Computed values

N12 gives Na2Li3SbO5 (#8) a cell volume per atom of 11.0 Å^3/atom.

vdW-DF2 predicts that substitutional zirconium on the yttrium site (Zr(Y)) (next to 1 Sc, 8 Y and 4 Zn) in Y-Sc-Zn compound Y2ScZn (#99) (1 out of 16) (remark: doubtful: it includes the strain energy of another functional's geometry) has a substitutional energy of 0.47 eV.

r2SCAN-L predicts that the Sc-Pd-Cu-Al compound Sc2PdCuAl4 (#38) has a calculated bandgap energy of 0.00 eV.

PET-OMat-S (machine-learned potential) gives tetragonal CePdAl3(100) surface (8.5 Å thick layer) a surface formation energy of 1.21 J m⁻².

r2SCAN-L gives substitutional gallium on the silicon site (Ga(Si)) (site 4 of 4) in SnSi2Ge3 (#6) (12.5% Ga doping) a calculated E_LUMO − E_HOMO of 0.000 eV.

MACE-MPA-0 (machine-learned potential) gives the (110) face of Hf-Ti-Au-Cu compound HfTiAuCu (#99) (4.6 Å thick layer) a surface formation energy of 1.41 J m⁻².

HSE06 predicts that a neutral Ca vacancy in CaFeB (P4/nmm) (24-atom cell, from the pure elements) (remark: doubtful: it includes the strain energy of another functional's geometry) has a formation energy E_f of 1.82 eV.

r2SCAN+rVV10+SOC gives a neutral Rh vacancy (12-fold site) in YRh3P (I4mm) (25-atom cell) (remark: doubtful: the average over energy may be far from the value at the Fermi level itself, and can even change the other way) a density of states within about 0.4 eV of the Fermi energy of 0.535 states/eV per atom.

HSE06+D3 predicts that a sheet of HfSnS4 (C2/c) (2 layers) has a cleavage energy of 0.23 J m⁻².

HSE06 gives YScCS(11-20) surface (#186) (3.5 Å thick layer) a calculated minimum direct band gap of 2.034 eV.

LDA gives a neutral thallium-on-iodine antisite defect (Tl(I)) (site 1 of 2) in potassium scandium thallium iodide (K2ScTlI6) (#146) (pure-element reservoirs, 30-atom supercell) (remark: doubtful: it includes the strain energy of another functional's geometry) a formation energy E_f of 3.66 eV.

rev-vdW-DF2 gives substitutional platinum on the titanium site (Pt(Ti)) in 1T-TiS2 (#164) (1 out of 9) (remark: doubtful: it includes the strain energy of another functional's geometry) a substitutional energy of 3.51 eV.

GW (G0W0@PBE) predicts that the (100) face of magnesium zinc sulfide (MgZn2S3) (#36) (5.8 Å thick layer) has a calculated minimum direct band gap of 5.260 eV.

PET-OMat-S (machine-learned potential) predicts that a neutral Zr vacancy (15-fold site) in MgZr3N (Cmcm) (30-atom cell, from the pure elements) has a formation energy E_f of 2.92 eV.

r2SCAN gives the (101) face of Ca-Mg compound Ca3Mg4 (#139) (11.1 Å thick layer) a WF of 3.27 eV.

EV93 predicts that the (010) face of bismuth gallium selenide (BiGaSe3) (#11) (15.6 Å thick layer) (remark: doubtful: the cells may differ in a second way, such as a distortion that only some of them made, so their differences needn't come from the stated change) has a VBM depth below vacuum of 4.84 eV.

r2SCAN gives substitutional mercury on the cadmium site (Hg(Cd)) in beryllium cadmium oxide (BeCd2O3) (#36) (1 out of 16) a calculated largest energy gap near the Fermi level of 1.008 eV and a calculated E_LUMO − E_HOMO of 1.008 eV.

PBEsol gives substitutional manganese on the iron site (Mn(Fe)) (next to 3 Co, 7 Fe and 4 Ga) in Fe-Co-Ga compound Fe4CoGa2 (#166) (1 out of 16) (remark: doubtful) a density of states within about 0.4 eV of the Fermi energy of 0.871 states/eV per atom, a spin polarization near E_F of 2.87 %, a total spin magnetic moment of the cell of 29.82 μ_B and a largest on-site spin moment of 2.273 μ_B.

HSE06 gives the (010) face of scandium chromium telluride (ScCr2Te4) (#12) (9.9 Å thick layer) a total magnetic moment per atom of 1.00 μB per atom.

r2SCAN gives the Sr-La-Ag compound SrLaAg10 (#47) a density of states within about 0.4 eV of the Fermi energy of 0.478 states/eV per atom.

HSE06 predicts that potassium palladium hydride (K3PdH5) (#127) has a calculated largest energy gap near the Fermi level of 4.154 eV and a calculated E_LUMO − E_HOMO of 4.154 eV.

HSE12 gives the (100) face of Zr-Pd-Al compound Zr2PdAl2 (#127) (16.2 Å thick layer) a WF of 3.39 eV.

r2SCAN gives the (100) face of Pt-Ni-Cu compound Pt2NiCu3 (#12) (11.7 Å thick layer) a surface formation energy of 2.08 J m⁻².

HSE06 predicts that the (110) face of Ti-W-Ni compound Ti2WNi (#123) (6.6 Å thick layer) has a density of states within about 0.2 eV of the Fermi energy of 0.867 states/eV per atom.